Simulation summary

Compound	System	Functional	Remark	Enthalpy of reaction at 298 K [eV]
the reaction IrH(CO)4(g) + 2 O2(g) → Ir(s) + 4 CO2(g) + 1/2 H2(g)	-	CCSD(T) with measured sublimation enthalpies	-	-9.98
overall reaction MoF6(g) + (3/2) N2H4(g) = Mo(s) + (3/2) N2(g) + 6 HF(g)	-	ωB97M-V with measured sublimation enthalpies	this method missed its lab check	-1.75
reaction Ru(CH2CHCHCH2)(PhEt)(g) + 16 O2(g) → Ru(s) + 12 CO2(g) + 8 H2O(g)	PhEt: ethylbenzene	ωB97M-V with measured sublimation enthalpies	this method missed its lab check	-69.92
net deposition reaction MoI4 (g) + 6 SiH2I2 (g) -> MoSi2 (s) + 4 SiI4 (g) + 6 H2 (g)	-	CCSD(T) with measured sublimation enthalpies and rev-vdW-DF2's formation energy of the solid	-	-4.39
reaction 5 Al(CH3)3(g) + TiF4(g) → TiAl(s) + 4 Al(CH3)2F(g) + 7 CH3(g)	-	ωB97M-V with measured sublimation enthalpies and rev-vdW-DF2's formation energy of the solid	this method missed its lab check	10.54
reaction Rh(C2H4)2Cp(g) + 9/2 N2H4(g) → Rh(s) + 9 HCN(g) + 11 H2(g)	-	ωB97M-V with measured sublimation enthalpies	this method missed its lab check	6.40
reaction Pt(MeCp)(CH3)3(g) + SiH3CH3(g) → PtSi(s) + cyclo[C(CH2)CHCHCHCH](g) + 2 C2H4(g) + 4 H2(g)	-	CCSD(T) with measured sublimation enthalpies and rev-vdW-DF2's formation energy of the solid	-	0.37
reaction RuCp2(g) + 1/2 Si2H6(g) → RuSi(s) + 2 CpH(g) + 1/2 H2(g)	-	ωB97M(2) with measured sublimation enthalpies and rev-vdW-DF2's formation energy of the solid	the same calculation in ωB97M-V missed its lab check	-0.62
reaction 15/4 [AlH(CH3)2]2(g) + TiI4(g) → Al3Ti(s) + 4 Al(CH3)2I(g) + 1/2 AlH2(CH3)(g) + 13/2 CH4(g)	-	CCSD(T) with measured sublimation enthalpies and rev-vdW-DF2's formation energy of the solid	-	-3.00
reaction 3 RhCl(PF3)2(g) + 11/2 SiH3N(CH3)2(g) → Rh3Si4(s) + 6 PF3(g) + 11/2 CH3NCH2(g) + 3/2 SiCl2(g) + 11 H2(g)	-	ωB97M(2) with measured sublimation enthalpies and rev-vdW-DF2's formation energy of the solid	the same calculation in ωB97M-V missed its lab check	1.49
reaction Co(acac)3(g) + AlH(CH3)2(g) → CoAl(s) + 11/5 CH2CCHCCH(g) + 6 CO(g) + 48/5 H2(g)	acac: acetylacetonate	ωB97M(2) with measured sublimation enthalpies and rev-vdW-DF2's formation energy of the solid	the same calculation in ωB97M-V missed its lab check	15.02
the reaction NbH3Cp2(g) + 4 SiH3N(CH3)2(g) → NbSi2(s) + 2 cyclo[CH(SiH3)CHCHCHCH](g) + 4 CH3NCH2(g) + 13/2 H2(g)	-	ωB97M(2) with measured sublimation enthalpies and rev-vdW-DF2's formation energy of the solid	the same calculation in ωB97M-V missed its lab check	4.82